DFT results

According to HSE06 hybrid DFT, TeSeO6 [R-3] has a theoretical minimum direct energy gap of 2.65 eV.